First-principles data

## Br-covered Si(001)-2×1, neutral In atom on Si's site, 2.36 nm² cell
rev-vdW-DF2//r²SCAN+rVV10 results
remark: r2SCAN+rVV10 missed its lab check
segregation energy from the ninth atomic layer to the sixth atomic layer (negative if favourable): -0.04 eV
segregation energy from the ninth atomic layer to the top atomic layer, with that site's Br gone to the gas as ½ Br2 (negative if favourable): 0.57 eV